Simulation summary

near-interfacial V_O defect with one S atom added, a-Al2O3 on a-InGaZnO4, a-InGaZnO4 side of interface 2, d = 0.7 Å | DFT-HSE06 (remark: one site in one model; the glass itself may hold the carrier; includes a wider rearrangement of the stack; an unsure charge correction; this method missed its lab check) | Fermi level above the amorphous InGaZnO4 VBM at which charge states +4 and 0 have equal formation energy: 1.95 eV
O vacancy–NH complex near the amorphous SiO2/amorphous InGaZnO4 interface (model 2), a-InGaZnO4 side of interface 2, d = 0.5 Å | HISS (remark: one site in one model; a metastable level in HSE06; the passivant doesn't stay bonded at the defect; the same calculation in HSE06 missed its lab check) | Fermi level above the amorphous InGaZnO4 VBM at which charge states +2 and +1 have equal formation energy: 1.72 eV | Fermi level above the amorphous InGaZnO4 VBM at which charge states +1 and 0 have equal formation energy: 1.53 eV